Simulation summary

| Compound | Theory | Nearest-neighbour Nb_ads–Si_surf distance [Å] | Nearest-neighbour distance from adsorbate Nb to surface Nb [Å] | Nearest-neighbour H_ads–Nb_surf distance [Å] | Length of the longest Nb-C bond within the adsorbed species [Å] | r_max(C–C), adsorbate-internal bonds [Å] | Nb–H bond length in the adsorbate [Å] |
|---|---|---|---|---|---|---|---|
| NbHCp2 adsorbed on Si-terminated NbSi2(10-12) | rev-vdW-DF2 | 2.60 | 3.41 | 2.08 | 2.43 | 1.43 | 1.88 |